DFT results

TiCoCu2(211) slab (Pmmn, orthorhombic) by DFT (r2SCAN) → surface energy per unit area 2.09 J/m2
GeV2O5(023) slab (Cmcm, orthorhombic) by DFT (r2SCAN) → surface energy per unit area 1.05 J/m2
Li2UW2O10(100) slab (P-1, triclinic) by DFT (r2SCAN) → surface energy per unit area 0.34 J/m2
Ca2CdSnTe4(201) slab (P4/mmm, tetragonal) by r2SCAN+rVV10 → surface energy per unit area 0.52 J/m2
WMoTe4 (P-6m2), (10-12) surface by r2SCAN+rVV10 (remark: perhaps lowered by a distortion) → surface energy per unit area 0.87 J/m2
Co3Al4(01-12) slab (R-3m, rhombohedral) by DFT (r2SCAN) → surface energy per unit area 2.07 J/m2
Pt2Sc2O7(110) slab (Fd-3m, cubic) by DFT (r2SCAN) → surface energy per unit area 2.26 J/m2
Sc3Hf2B4N3(01-12) slab (R-3m, rhombohedral) by DFT (r2SCAN) → surface energy per unit area 2.43 J/m2
MoTeO6(10-11) slab (R-3, rhombohedral) by DFT (r2SCAN) → surface energy per unit area 1.08 J/m2
K2PbSnI2Cl4(014) slab (P2_1/c, monoclinic) by r2SCAN+rVV10 → surface energy per unit area 0.24 J/m2
Rb2NiTe2(211) slab (C2/m, monoclinic), nonmagnetic calculation by r2SCAN+rVV10 → surface energy per unit area 0.41 J/m2
Sc2O3 (Pbcn), (100) surface by DFT (r2SCAN) → surface energy per unit area 1.31 J/m2
Ba2AlNbO6(101) slab (Pmc2_1, orthorhombic) by DFT (r2SCAN) (remark: perhaps lowered by a distortion) → surface energy per unit area 0.76 J/m2
LaNi2Si2(105) slab (I4/mmm, tetragonal), nonmagnetic calculation by DFT (r2SCAN) → surface energy per unit area 1.39 J/m2
Ni3Al4O9(001) slab (P-1, triclinic) by DFT (r2SCAN) → surface energy per unit area 0.97 J/m2
HgHf2Zr2N3(10-10) slab (P6_3/mmc, hexagonal) by DFT (r2SCAN) → surface energy per unit area 1.88 J/m2
Ni7AlP (Pmmm), (100) surface, no spin by DFT-LDA → surface energy per unit area 2.55 J/m2
Th2HgTe(110) slab (Fm-3m, cubic) by r2SCAN+rVV10 → surface energy per unit area 0.94 J/m2
HfTa2ON4(001) slab (Cmcm, orthorhombic) by DFT (r2SCAN) → surface energy per unit area 1.28 J/m2
LiInZr2S6(001) slab (I4_1/amd, tetragonal) by r2SCAN+rVV10 → surface energy per unit area 0.58 J/m2
Ga32BiAs8P23(101) slab (P-42m, tetragonal) by DFT (r2SCAN) → surface energy per unit area 0.79 J/m2
LuHf2Pt3SnGeBi(301) slab (C222_1, orthorhombic) by DFT (r2SCAN) → surface energy per unit area 1.65 J/m2
Ba4CuZn3Si19(10-11) slab (R3c, rhombohedral) by DFT (r2SCAN) → surface energy per unit area 0.94 J/m2
Ta3NbSi2 (Fmm2), (010) surface by DFT (r2SCAN) → surface energy per unit area 2.98 J/m2